Simulation summary

RPBE on rescaled PBEsol geometries predicts that the [-12-10] step on the (10-10) surface of Co (P63/mmc) ((20-21) vicinal slab, no reconstruction, step height 1 layer, terrace width 7.9 Å, short first interlayer spacing on the terrace, second-lowest-energy step-edge termination (PBEsol), minimum coordination number 6 at Co) (remark: such dipoles came out smaller than the few measured ones) has an electric dipole moment of one repeat length of step (positive for work function change ΔΦ < 0) of 0.203 D. LDA on rescaled PBEsol geometries gives the type-B close-packed step edge with a triangular microfacet on the Ti-terminated (111) face of TiN (Fm-3m) ((332) vicinal, 13.8 Å terraces, step height 1 layer, no reconstruction, 2nd-lowest-energy edge termination (PBEsol, midpoint μ), min. CN = 2 at Ti, N deficit 0.33 atoms/period vs bulk + terraces) (remark: such dipoles came out smaller than the few measured ones) an electric dipole moment of one repeat length of step (positive for work function change ΔΦ < 0) of 0.493 D. GGA-PBEsol gives the [1-12] step on the (110) surface of Rh (Fm-3m) (non-reconstructed (13 11 -1) vicinal slab, 1 ML step height, 13.1 Å terrace width) (remark: rough, as it depends on the slab's thickness; such dipoles came out smaller than the few measured ones) an electric dipole moment of one repeat length of step (positive for work function change ΔΦ < 0) of -0.002 D.